Computed values

Calculations on a surface O atom (bonded to Zn and Ga, and to Sn of the adsorbate; 0.5 Å below the adsorbate-free surface's top heavy atom) beside the adsorbed product of the step O-Sn(iPr)(NMe2)2* + H2O → O-Sn(iPr)(NMe2)(OH)* + HNMe2 (earlier: Sn(iPr)(NMe2)3 binds at O-H and loses NMe2 as HNMe2) on amorphous InGaZnO4 with 6.9 OH per nm² (coverage 0.86 per nm²) with r2SCAN+rVV10 (remark: one small patch, and a learned potential made the glass; the surface is metastable, as it has a lower form; the product may have lower forms) yield a bond length O-Zn of 1.90 Å, a bond length O-Ga of 1.94 Å and a bond length O-Sn (to the adsorbate) of 2.08 Å.